{"compound": "Ta2Mo5 (0 0 1) surface", "space_group": "I4/mmm", "system": "11.1 Å film", "method": "PET-MAD-S 1.6 (machine-learned potential)", "surface energy [J/m2]": 3.65}
{"compound": "La2AgSn2", "system": "(100) film, about 8 Å thick (on the ordered crystal's own axes), with Ce for the outermost La", "method": "PBEsol", "density of states within about 0.2 eV of the Fermi level [states/eV per atom]": 2.361, "spin polarisation near the Fermi level [%]": 70.58, "largest spin moment on one atom [μB]": 1.088}
{"compound": "Pd2InSb", "space_group": "P-6m2", "method": "LDA", "density of states within about 0.4 eV of the Fermi level [states/eV per atom]": 0.488}
{"compound": "Y4Bi2AsTe", "space_group": "P2/m", "method": "MACE-MPA-0 (machine-learned potential)", "volume [Å³/atom]": 29.3}
{"compound": "BePb3S4", "space_group": "P-43m", "method": "MACE-MPA-0 (machine-learned potential)", "volume [Å³/atom]": 29.0}
{"compound": "V2Ru3", "space_group": "I4/mmm", "system": "vanadium-site zirconium, 1 in 10", "method": "HISS", "density of states within about 0.4 eV of the Fermi level [states/eV per atom]": 0.387}
{"compound": "NbNi2", "space_group": "Fd-3m", "system": "Ti substituting for Nb, 1 in 8", "method": "OFR2", "remark": "doubtful", "net spin moment of the cell [μB]": 9.029, "largest spin moment on one atom [μB]": 0.536}
{"compound": "Tl2ZnF4 (1 0 0) surface", "space_group": "I4/mmm", "system": "8.2 Å film", "method": "PBEsol", "calculated smallest direct gap [eV]": 3.949}
{"compound": "Hg2NbF6", "space_group": "P-31m", "system": "neutral niobium on the mercury site, 27-atom cell", "method": "r2SCAN", "density of states within about 0.4 eV of the Fermi level [states/eV per atom]": 0.221}
{"compound": "AgSbS2 (1 0 0) surface", "space_group": "P2/c", "system": "9.8 Å film", "method": "r2SCAN", "electron affinity [eV]": 4.17}
{"compound": "SrPdIn", "space_group": "P-6m2", "system": "neutral palladium vacancy, 36-atom cell, from the pure elements", "method": "r2SCAN+SOC", "remark": "doubtful: it includes the strain energy of another functional's geometry", "formation energy [eV]": 1.33}
{"compound": "Mg3YSc3 (0001) surface", "space_group": "P63/m", "system": "5.2 Å film", "method": "HSE03", "calculated band gap [eV]": 0.00}